Simulation summary

## AlB2-type magnesium diboride, F_{B} center, 1/48 substitution
HSE06 hybrid DFT results
energy of substitution: -1.7 eV

## Ga3Ir4Mn in I4/mmm, neutral C_{i} center, supercell size: 32 atoms
r2SCAN meta-GGA results
average DOS within approximately ±0.4 eV of the Fermi level: 0.276 states/eV per atom
spin polarization near the Fermi level: 32.78 %
total spin magnetic moment of the cell: 16.5 Bohr magnetons
maximum local spin moment: 3.825 Bohr magnetons